We ran HSE on a substitutional Hf impurity at the Al site paired with a vacancy on the Al sublattice in wurtzite AlN (space group P63mc, hexagonal) (charge -1, spin 1/2, about C1 symmetry, nucleus: N with 4 Al at 1.88 to 1.90 Å, 2.89 Å from the atom with the most spin) and found that its ¹⁴N A-tensor eigenvalue of smallest magnitude is 2.27 MHz, its ¹⁴N A-tensor eigenvalue of intermediate magnitude is 2.27 MHz, its A(¹⁴N) principal value (largest in magnitude) is 8.10 MHz and its part of the ¹⁴N hyperfine constant a_iso due to core-electron spin polarization is -1.74 MHz.

When N on B's site next to a vacancy of B in h-BN (space group P63/mmc) (at the measured lattice, charge -2, spin 1/2, about C1 symmetry, nucleus: N with 3 N at 1.29 to 1.42 Å, part of the defect and with the most spin) is calculated with HSE, the ¹⁴N A-tensor eigenvalue of smallest magnitude is 6.58 MHz, the ¹⁴N A-tensor eigenvalue of intermediate magnitude is 6.99 MHz, the A(¹⁴N) principal value (largest in magnitude) is 85.7 MHz and the part of the ¹⁴N hyperfine constant a_iso due to core-electron spin polarization is -27.2 MHz.